Computed values

Y2Fe5Ni3B2 (space group P6mm)
functional: r2SCAN
electric field gradient Vzz at Ni: 2.81 ×10²¹ V/m²
EFG asymmetry parameter η at the Ni site: 0.01
magnitude of e²qQ/h at the Ni site: 11.0 MHz
highest zero-field quadrupole resonance frequency of the Ni nuclei: 5.51 MHz
electric field gradient Vzz at B: -0.27 ×10²¹ V/m²
EFG asymmetry parameter η at the B site: 0.00

ZnB3O4(OH)3 (space group P2_1/c)
functional: r2SCAN
H–O nearest-neighbor distance: 0.97 Å
B–O nearest-neighbor distance: 1.35 Å
Zn–O nearest-neighbor distance: 1.92 Å

BaTcO4 (space group I4_1/a)
functional: r2SCAN
calculated smallest direct gap: 0.49 eV

Sr3BCNCl2 (space group Pnma)
functional: HSE06
calculated Eg: 2.75 eV